| crystal | symmetry | theory | result |
|---|---|---|---|
| NdMg3 | Pm-3m | DFT-PBE | ρ 3.35 g/cm3; energy relative to the most stable decomposition products 60 meV/atom; total density of states (TDOS) at E_F 1.22 per eV per atom |
| monoclinic GdK3F6 | #14 | r²SCAN+rVV10 | ρ 3.50 g/cm3; energy relative to the most stable decomposition products 48 meV/atom; atomization energy per atom 4.79 eV/atom |
| trigonal MnZnS2 | #156 | r²SCAN+rVV10 | ρ 3.78 g/cm3; energy relative to the most stable decomposition products 18 meV/atom; atomization energy per atom 3.85 eV/atom |
| monoclinic SnNa2TeO6 | #14 | DFT-r2SCAN | ρ 5.65 g/cm3; energy relative to the most stable decomposition products 43 meV/atom; atomization energy per atom 4.11 eV/atom |
| rhombohedral ReLi2O3 | #167 | DFT-r2SCAN | ρ 7.83 g/cm3; energy relative to the most stable decomposition products 116 meV/atom; atomization energy per atom 5.05 eV/atom |
| rhombohedral MnCo3O6 | #146 | r²SCAN+U | ρ 5.96 g/cm3; energy relative to the most stable decomposition products 86 meV/atom |
| Ti3HgN | Pm-3m | DFT-PBEsol | ρ 8.45 g/cm3; total density of states (TDOS) at E_F 0.91 per eV per atom |
| monoclinic MoCsBr3 | #15 | r²SCAN+U+rVV10 | ρ 4.58 g/cm3; energy relative to the most stable decomposition products 108 meV/atom |